Formula & Space group & System & Theory & Remark & Result \\
\hline
MgPbS2 & Pmc21 & - & SCAN & - & hole effective mass (harmonic mean over directions) 0.918 m0 \\
Xe (xenon) & P63/mmc & - & r2SCAN+D4 & - & V/N 62 A^3/atom \\
Au2Te2Se & C2/m & - & revTPSS & doubtful: it includes the strain energy of another functional's geometry & ΔH_f 0.1 eV/atom \\
CdNi2Y & P63/mmc & - & DFT-PBEsol & - & ΔH_f -0.3 eV/atom \\
BiSrCsBr6 & P-31c & - & PBEsol+D3(BJ) & - & theoretical lowest direct bandgap 3.822 eV \\
Mo5NbTa6 & Immm & - & MACE-MPA-0 (machine-learned potential) & - & lowest optical phonon frequency at Γ (imaginary shown as negative) 106.5 1/cm \\
ZnCd2Mg3S6 & P3m1 & - & DFT-HSE06 & - & electron effective mass m* 0.25 m0 \\
Ga5RhU & P4/mmm & +2.4% uniaxial strain parallel to [100] & optB86b-vdW & - & density of states N(E) averaged over approximately E_F ± 0.2 eV 0.638 states/eV per atom \\